## wolframite-type NbInO4
PBE results
bulk modulus B_0: 161 GPa
experimental value: bulk modulus = 179 GPa (wolframite)